* In2GeBi2 (C2/m, No. 12): PET-OMat-S (machine-learned potential) volume 29 Å³/atom
* m-ZrO2: r2SCAN+D3(BJ) mean electronic relative permittivity 4.854, long-wavelength refractive index (mean over directions) 2.203; vs measured: refractive index 2.2 (baddeleyite, at 589 nm); ZrO2 (phase not stated): electronic permittivity 4.8 (from refractive index squared)
* Au2CS3 (P21/m, No. 11): vdW-DF2 (remark: doubtful: it relaxed to a cell whose proportions differ from the given one's by over 8%) energy of formation 0.0 eV/atom
* Al2Ir (Immm, No. 71), keeping the NiAl2 lattice: r2SCAN-L density of states within about 0.2 eV of the Fermi level 0.310 states/eV per atom, mean Fermi velocity 5.610 10⁵ m/s
* IrMoWTi (F-43m, No. 216): rMS-RPBEl volume 15 Å³/atom
* Al2RbCsS4 (C2, No. 5): r²SCAN lattice constant a 7.468 Å, lattice constant b 12.11 Å, lattice constant c 5.766 Å, density 2.765 g/cm³, mean distance to the nearest neighbour 2.596 Å, β of the conventional cell 112.7 °
* CsCdAs (P4/nmm): GGA-PBEsol (remark: doubtful: the gap is so narrow that the bands may be crossed or inverted) theoretical smallest direct gap 0.208 eV
* Cs4KNaAt6 (C2/m): HSE theoretical band gap 3.8 eV